Computed values

[r2SCAN + T-matrix and Boltzmann transport] wurtzite zinc monoxide, manganese atom occupying a zinc lattice site, charge +1, 4 unpaired electrons, no free-carrier scattering, 1e20 defects/cm³, averaged over directions (remark: this method missed its lab check on dopants that give free carriers; the defect's scattering is probably a little low; leaves out scattering by the defect's spin or reorientation): lattice thermal conductivity at 200 K = 54.8 W/(m K), lattice thermal conductivity at 400 K = 26.9 W/(m K), lattice thermal conductivity at 600 K = 17.2 W/(m K)